With r2SCAN+rVV10, we obtain for one N2 molecule on free-standing graphene with a divacancy (translocation transition state) (remark: bonds of the sheet break open; the gas bonds to the opening on its way, and may stay there; the molecule splits and forms again on the way; the molecule can also react with the sheet) an out-of-plane distance of the mass center from the middle plane of the sheet of 1.81 Å, a lateral distance of the center of mass from the defect center of 0.47 Å, a molecular-axis tilt from the membrane normal of 58 deg, a charge carried by the molecule according to Bader partitioning of -0.18 e, a d_min(N_mol–C_sheet) of 1.91 Å and a N-N bond length in the molecule of 1.135 Å.